formula & space group & case & functional & remark & result \\
\hline
Ta2PtAl3 & R-3m, No. 166 & neutral platinum on the tantalum site, supercell size: 24 atoms & vdW-DF3-opt1 & - & N(E) within ~0.4 eV of E_F 0.446 states/eV per atom \\
TaTi2SnSe8 & P3m1, No. 156 & - & rev-vdW-DF2 & - & N(E) within ~0.4 eV of E_F 0.380 states/eV per atom \\
VMoSn3Te10 & Cm, No. 8 & - & PBEsol & - & mean interatomic distance between vanadium and its 6 nearest neighbouring atoms 2.691 angstrom; mean interatomic distance between molybdenum and its 6 nearest neighbouring atoms 2.719 angstrom \\
YPdAs & P31m & Mg substituting for As (next to 3 Pd and 6 Y), 1 in 9 & HSE06 & doubtful: it includes the strain energy of another functional's geometry & substitutional energy 4.53 eV \\
K2MnGeF6 & R-3, No. 148 & substitutional indium impurity at the germanium site, substitution level 1/4 & PBEsol & - & substitutional energy -0.18 eV \\
Cd6SSe4Te(100) surface & C2, No. 5 & 6.5 Å thick layer & PBEsol & - & ionization energy 5.57 eV \\
TiRu2Ge & Fm-3m, No. 225 & - & HSE06 & - & theoretical bandgap 0.74 eV \\
LaHBr2 & P6_3/mmc, No. 194 & 2D sheet, 3-layer slab & HSE06+D3 & - & ionization energy 7.80 eV \\